Calculated properties

Calculations on the (100) facet of monoclinic LaAuO$_{3}$ (P2$_{1}$/m, no. 11) (slab thickness = 7.6 Å) with HSEsol yield a calculated smallest direct gap of 3.293 eV.

With r²SCAN+D3(BJ), we obtain for the (010) facet of monoclinic Ga$_{3}$AlBAs$_{5}$ (Cm, no. 8) (slab thickness = 7.7 Å) a calculated smallest direct gap of 1.150 eV.

With HISS+SOC, we obtain for BaZnO2 (Pnma) a calculated smallest direct gap of 4.661 eV.

Calculations on the (100) facet of tetragonal RbMgAgTe$_{2}$ (I$\bar{4}$m2, no. 119) (slab thickness = 11.2 Å) with DFT (PBEsol) yield a calculated smallest direct gap of 0.847 eV.